Simulation summary

Compound; Symmetry; System; Theory; Remark; Result; experiment
Be4MoO7; P6_3mc, #186; temperature: 300; Boltzmann equation in r2SCAN; -; "r²SCAN-calculated mean κ_ph at 300 K 29.3 W m-1 K-1; lattice contribution to the thermal conductivity along the least conducting axis at 300 K, calculated by solving the BTE with the r²SCAN functional 28.24 W m-1 K-1; highest-to-lowest directional ratio of lattice thermal conductivity κ_l at 300 K obtained by solving the BTE with r2SCAN force constants 1.11; mean phonon Γ/ω (r2SCAN, 300 K) 0.7 %; fractional contribution of intermode tunnelling to κ_ph at T = 300 K from the phonon Boltzmann equation in r2SCAN 1.76 %"; -
SrPbSn2; R-3m, #166; -; r2SCAN meta-GGA; -; formation enthalpy -0.41 eV per atom; -
AgMg2InS4; Cmmm, #65; Mg on the In site; a hydrogen-like model (on r2SCAN+rVV10's band mass); a hydrogen-like estimate; "acceptor level position above E_v 0.01 eV; distance of the deepest charge transition level from the closer band edge 0.01 eV"; -
LaZnAlP2O; R3m, #160; temperature: 300; Boltzmann equation in the hybrid HSE06; -; "κ_l,avg (HSE06, T = 300 K) 10.2 W m-1 K-1; HSE06 Boltzmann-transport lattice thermal conductivity κ_l along the poorest-conducting direction at 300 K 7.56 W m-1 K-1; ratio of maximum to minimum directional lattice thermal conductivity at 300 K from the Boltzmann transport equation with HSE06 1.52; HSE06-BTE average phonon linewidth normalized by frequency at 300 K 1.34 %; off-diagonal fraction κ_OD/κ_L at 300 K from phonon Boltzmann transport at the HSE06 level 0.84 %"; -
LuTaP2 (10-10) surface; P6_3/mmc, #194; -; r2SCAN meta-GGA; -; work function φ 3.55 eV; -
Ga5N4; P3m1; -; r2SCAN meta-GGA; -; "middle principal plasma frequency normalised by the highest 1; α_sol (flat surface) 69 %; visible light transmittance of a film 200 nm thick 3 %; −ε_1/ε_2 at 555 nm 0.00; optical reflectance for 555 nm light 23 %; reflectivity difference ΔR between polarisations at λ = 555 nm 6 points"; -
CaSn4Te5; I4/m; temperature: 300; derived from AMSET without the carriers' screening of phonons (r2SCAN's bands fitted to HSE06's, with spin-orbit coupling), and from the phonons' Boltzmann equation (r2SCAN+rVV10); -; peak p-type ZT at 600 K with the lattice thermal conductivity scaled from 300 K 1.88; -
ZnGaGeN3 (111) surface; C222_1, #20; -; r2SCAN meta-GGA; may be polar; surface formation energy 2.33 J/m²; -
Ga5As5H5I2BrCl2; P3m1, #156; gap: HSE06, wavelength: 589, thickness: 500; r2SCAN with spin-orbit coupling, by independent particles and with the shift to HSE06's gap; -; "spread in the absorption edge across light polarizations with SOC 1.77 eV; maximum theoretical photovoltaic efficiency of a 500 nm thick absorber layer including spin-orbit coupling 16.7 %; high-frequency dielectric constant in the independent-particle approximation with spin-orbit coupling 5.82"; -
SrWO4; P2_1/c, #14; temperature: 300; r2SCAN+U; -; lattice thermal conductivity along the c axis at 300 K (BTE, r2SCAN+U) 1.32 W m-1 K-1; SrWO4 (scheelite, I41/a): thermal conductivity 2.948 W/(m K) (along c)
Cs3Ag; P-62m; -; r2SCAN meta-GGA; -; calculated band gap 0.00 eV; -
CuCdAuSiTe4; I-4, #82; temperature: 300, bands: hse06, carriers: electrons, doping: 19; AMSET without the carriers' screening of phonons (r2SCAN's bands fitted to HSE06's, with spin-orbit coupling); -; "thermoelectric power from AMSET for 10¹⁹ electrons/cm³ at 300 K -144 μV/K; maximum n-type power factor at 300 K (AMSET) 13.2 μW/(cm K²); maximum n-type power factor along the best axis at 300 K (AMSET) 14.6 μW/(cm K²); n-type power factor anisotropy at 300 K (AMSET, best-axis peak over worst-axis value at the same doping) 1.4; peak dimensionless figure of merit for electron carriers at 300 K with an assumed phonon thermal conductivity κ_ph 0.26"; -